When rhombohedral CoPt2Cu (11-20) (No. 160) (film 4.0 angstroms in thickness) is calculated with PBEsol (remark: doubtful), the density of states within about 0.2 eV of the Fermi level is 1.234 states/eV per atom and the spin polarisation near the Fermi level is -54.16 %.

When monoclinic Ti2Pt2S3Se5 (No. 6) is calculated with r²SCAN+SOC (remark: doubtful: the average over energy may be far from the value at the Fermi level itself, and can even change the other way), the density of states within about 0.4 eV of the Fermi level is 0.217 states/eV per atom.

When orthorhombic La3Cu (No. 44) is calculated with PBEsol, the transverse speed of sound in a polycrystal is 1.504 km/s and the elastic Debye temperature is 164.6 K.

When monoclinic CaPbAg2Bi2 (No. 8) is calculated with HSE06 (remark: doubtful: it includes the strain energy of another functional's geometry), the energy of mixing from CaAgBi and PbAgBi in the P63mc structure is 11.11 meV/atom.

We ran PBEsol on rhombohedral InBiTe2 (11-20) (No. 166) (film 9.0 angstroms in thickness) and found that its theoretical band gap is 0.18 eV.

We ran r2SCAN on Hf_{Tl} in monoclinic Na2TlFeO4 (No. 10) (1/4 substitution) and found that its theoretical widest gap near the Fermi level is 1.231 eV and its theoretical gap between filled and empty levels is 0.000 eV.

When V_{Pt} (q = 0) in rhombohedral CoPtNiSi3 (No. 160) (24-atom supercell, elemental reference states) is calculated with MACE-MPA-0 (machine-learned potential), the formation energy is 1.79 eV.

When Pd_{i} (q = 0) in rhombohedral Ba6RhPd2Au (No. 146) (30-atom supercell, elemental reference states) is calculated with r²SCAN+SOC (remark: doubtful: it includes the strain energy of another functional's geometry), the formation energy is -0.79 eV.

When tetragonal Ta5Mo4 (100) (No. 139) (film 4.8 angstroms in thickness) is calculated with HSE06, the density of states within about 0.2 eV of the Fermi level is 0.652 states/eV per atom.

When a neutral Al-on-Ga antisite in Fe2GaAl (Fm-3m) (32-atom cell) is calculated with HSE06 (remark: doubtful: the cells may be in different spin or electronic states, so their differences needn't come from the stated change), the density of states within about 0.4 eV of the Fermi level is 0.274 states/eV per atom, the spin polarisation near the Fermi level is -28.54 %, the net spin moment of the cell is 36.44 μB and the largest spin moment on one atom is 2.483 μB.

We ran r²SCAN+rVV10 on a neutral Mg vacancy in MgCdZn2O4 (I-4) (32-atom cell, from the pure elements) (remark: doubtful: it includes the strain energy of another functional's geometry) and found that its formation energy is 8.58 eV.

We ran PBEsol on V_{Ni} (q = 0) in rhombohedral NiAgAl3 (No. 160) (35-atom supercell, elemental reference states) and found that its formation energy is 0.88 eV.

When W_{Cr} (8-fold site) in tetragonal Mo4Cr3 (No. 139) (1/15 substitution) is calculated with rMS-RPBEl (remark: doubtful: it includes the strain energy of another functional's geometry), the substitution energy is -0.07 eV.

When V_{H} (q = 0) (site 1 of 2) in trigonal Y2H2BrI3 (No. 156) (supercell of 32 atoms) is calculated with r²SCAN+D3(BJ), the theoretical widest gap near the Fermi level is 1.754 eV and the theoretical gap between filled and empty levels is 0.692 eV.

We ran HISS on a (110) film of BaPdTe (~11 Å thick, indexed on the ordered crystal's axes, outermost Ba replaced by Ca) and found that its theoretical band gap is 1.37 eV.

When F_{O} (site 3 of 6) in alpha-CuI2O6 (1/24 substitution) is calculated with r2SCAN, the net spin moment of the cell is 3 μB and the largest spin moment on one atom is 0.619 μB.

We ran EAM (force field) on rhombohedral Ag5Al3 (11-20) (No. 160) (film 7.3 angstroms in thickness) and found that its surface energy is 1.10 J/m2.

We ran r²SCAN+D3(BJ)-ATM on ZrNbB2 (Amm2) and found that its density of states within about 0.4 eV of the Fermi level is 0.377 states/eV per atom.

We ran r2SCAN on orthorhombic Sr2Bi3 (No. 71) (remark: without LO-TO splitting) and found that its highest zone-center phonon frequency is 125 cm-1.

When orthorhombic MgZn2Te3 (110) (No. 20) (film 5.9 angstroms in thickness) is calculated with AM05, the theoretical smallest direct gap is 2.471 eV.

When tetragonal Ti2NbZn3 (110) (No. 123) (film 7.9 angstroms in thickness) is calculated with PBEsol, the work function is 4.05 eV.

We ran HISS on monoclinic CuMnBiSe3 (100) (No. 11) (film 15.1 angstroms in thickness) (remark: not the ground state) and found that its theoretical band gap is 0.93 eV.

When trigonal YTlGeBr6 (11-20) (No. 149) (film 10.8 angstroms in thickness) is calculated with LDA (remark: doubtful: it includes the strain energy of another functional's geometry), the surface energy is 0.26 J/m2.

When tetragonal MgY2S3 (No. 139) is calculated with HSE03, the theoretical band gap is 0.00 eV.